First-principles data

r²SCAN predicts that the (103) surface of Au2NdGe2 (No. 139) (Au-terminated, with Ge beneath) has a surface formation energy of 0.6 J/m^2. CCSD(T) embedded in RPA+ predicts that a neutral O vacancy (on the site with bonds of Al 1.80, Al 1.94, Al 2.00, Al 2.00 Å) in θ-Al2O3 (charge state 0) (remark: this method missed its lab check) has a formation energy relative to ½ O2(g) of 7.58 eV. HSE06 gives the (101) surface of baryte (BaSO4) (Ba-terminated, with 2 O beneath, from the bulk band edges) an electron affinity (EA) of -1.5 eV. HSE06 gives antisite S on the Ga sublattice in chalcopyrite GaAgS2 (No. 122) a (2+/+) charge transition level above the VBM of 0.11 eV, a (2+/+) charge transition level below the CBM of 2.13 eV, a (+/0) charge transition level above the VBM of 0.23 eV, a (+/0) charge transition level below the CBM of 2.02 eV, a (0/−) charge transition level above the VBM of 1.09 eV and a (0/−) charge transition level below the CBM of 1.16 eV.